DFT results

Ni4GeSn (P-6m2); PBEsol; mean density of states in a window of roughly ±0.2 eV centred on E_F: 0.612 states/eV per atom